compound & case & theory & result \\
\hline
1st TS of Sc-N scission in ScN wet etching (etchant H$_3$PO$_4$, water solvent, cluster model Sc(OH)$_2$(H$_2$O)-NHSc(OH)$_2$(H$_2$O)) & 3 further explicit waters, etchant at 1 mol/L, a path on which the metal first binds the new group; at this point: Sc-O forms & B3LYP-D4/C-PCM & d(Sc–N) for the bond to the leaving group 2.178 angstrom; imaginary frequency (absolute value) 78 1/cm; d(Sc–O) of the forming bond 3.089 angstrom; ∠(forming bond, bond to LG) 79 ° \\
gaseous Sc(NH2)3 & name: triamidoscandium & ωB97X-D3(BJ) & Sc–N interatomic distance (central atom to ligand) 2.000 angstrom; bond angle ∠(N–Sc–N) 120 ° \\
transition state in the aqueous cleavage of the Sc-N bond of Sc(OH)2(H2O)-NHSc(OH)2(H2O) (a cluster model of ScN) by water & 3 further explicit waters, in pure water, hydrolysis; at this point: Sc-N breaks and H transfer & B3LYP-D4/C-PCM & d(Sc–N) for the bond to the leaving group 2.854 angstrom; imaginary frequency (absolute value) 141 1/cm \\
first intermediate in the aqueous cleavage of the Sc-N bond of Sc(OH)2(H2O)-NHSc(OH)2(H2O) (a cluster model of ScN) by H2O2 (keeping its O-O bond) & 3 further explicit waters, etchant at 1 mol/L, a path on which the metal first binds the new group; at this point: with the bond whole and a new group other than water on the metal & B3LYP-D4/C-PCM & d(Sc–N) for the bond to the leaving group 2.193 angstrom \\
reaction intermediate for cleavage of the Sc–N bond in Sc(OH)$_2$(H$_2$O)-NHSc(OH)$_2$(H$_2$O) (ScN cluster model) by HF in aqueous solution & 3 further explicit waters, etchant at 1 mol/L, a path on which the metal first binds the new group; at this point: with the bond whole and a new group other than water on the metal & B3LYP-D4/C-PCM & d(Sc–N) for the bond to the leaving group 2.196 angstrom; length of the new Sc-F bond 1.939 angstrom; bond angle between the newly attached and departing groups 101 ° \\
gaseous Sc(NCO)3 & - & PBE0-D3(BJ) & r(Sc-N) between the central atom and the ligand 1.977 angstrom; q(Sc) of the central atom, IAO 1.51 e; q$_{Bader}$(Sc), central atom 2.13 e \\
third transition state in the aqueous cleavage of the Sc-N bond of Sc(OH)2(H2O)-NHSc(OH)2(H2O) (a cluster model of ScN) by H2O2 (keeping its O-O bond) & 3 further explicit waters, etchant at 1 mol/L, a path on which the metal first binds the new group; at this point: Sc-N breaks and H transfer & B3LYP-D4/C-PCM & d(Sc–N) for the bond to the leaving group 2.901 angstrom; imaginary frequency (absolute value) 144 1/cm \\